DFT results

r2SCAN meta-GGA predicts that tetragonal Sc2PtIn in P4/mmm has a L* of 74, an a* of 2, a CIE 1976 b* coordinate of 6 and a C* (CIELAB color) of 6.
r2SCAN meta-GGA gives tetragonal Ti2Ni2Ir2GaAl in P-4m2 a L* of 79, an a* of -3, a CIE 1976 b* coordinate of 2 and a C* (CIELAB color) of 4.
r2SCAN meta-GGA gives hexagonal Hf5Ir3 in P63/mcm a L* of 78, an a* of 4, a CIE 1976 b* coordinate of 1 and a C* (CIELAB color) of 4.
r2SCAN meta-GGA predicts that BaCu2Al2 in I4/mmm has a L* of 81, an a* of 4, a CIE 1976 b* coordinate of -2 and a C* (CIELAB color) of 4.
r2SCAN meta-GGA gives tetragonal V2CrNi in P4/mmm a L* of 78, an a* of 0.00, a CIE 1976 b* coordinate of -5 and a C* (CIELAB color) of 5.
r2SCAN meta-GGA predicts that orthorhombic Mg3Al13 in Amm2 has a L* of 95, an a* of -1, a CIE 1976 b* coordinate of -1 and a C* (CIELAB color) of 2.
r2SCAN meta-GGA predicts that Hf3NiBe2Al3 in P-62m has a L* of 80, an a* of 1, a CIE 1976 b* coordinate of 1 and a C* (CIELAB color) of 1.
r2SCAN+rVV10 predicts that monoclinic Y4AgTe2Se in P2/m has a L* of 63, an a* of 3, a CIE 1976 b* coordinate of 7 and a C* (CIELAB color) of 8.